DFT results

Within PBEsol, Sr2AsBr (R-3m) is found to have a formation energy of -1.65 eV per atom.

Y2PtAl (Amm2) was studied in AM05 (remark: doubtful: it includes the strain energy of another functional's geometry), where its formation energy equals -0.78 eV per atom.

ordered Zn$_{0.5}$Cd$_{0.5}$Ge$_{0.5}$Si$_{0.5}$As$_{2}$ (I$\bar{4}$) was studied in MACE-MPA-0 (machine-learned potential), where its formation energy equals -0.10 eV per atom.

NbTaS3Te (P3m1) was studied in rVV10, where its formation energy equals -0.91 eV per atom.

Within TPSS, CoCuSn$_{4}$ (P4/mmm) (remark: doubtful: it includes the strain energy of another functional's geometry) is found to have a formation energy of -0.04 eV per atom.

Ca$_{2}$IrSi (Amm2) was studied in rev-vdW-DF2, where its formation energy equals -0.53 eV per atom.

Within HSE06, Cs2MgPbSe2S2 (C2) is found to have a formation energy of -0.97 eV per atom.

Within optPBE-vdW, CaPtZn$_{2}$ (P4/mmm) is found to have a formation energy of -0.43 eV per atom.

Within r²SCAN+rVV10, ZrTi$_{2}$SSe$_{5}$ (P3m1) (remark: doubtful: it includes the strain energy of another functional's geometry) is found to have a formation energy of -1.42 eV per atom.

Within PBEsol, Ga2S2Te (I41md) is found to have a formation energy of -0.57 eV per atom.

Within HSE06, InGa$_{2}$P$_{2}$Sb (Imm2) is found to have a formation energy of -0.30 eV per atom.

Pd2Au2Zn (I4/mmm) was studied in r2SCAN, where its formation energy equals -0.33 eV per atom.

Within PET-OMAD-S (machine-learned potential), Ti$_{3}$Ir$_{2}$Ga$_{3}$ (P$\bar{6}$2m) is found to have a formation energy of -0.68 eV per atom.

SrAs3 (C2/m) was studied in HSE06 (remark: doubtful: it includes the strain energy of another functional's geometry), where its formation energy equals -0.66 eV per atom.

Within optB88-vdW, LiHg$_{2}$TlSe$_{2}$S$_{2}$ (C2) is found to have a formation energy of -0.45 eV per atom.

NaGaVO4 (I-4) was studied in OFR2 (remark: doubtful: it includes the strain energy of another functional's geometry), where its formation energy equals -2.07 eV per atom.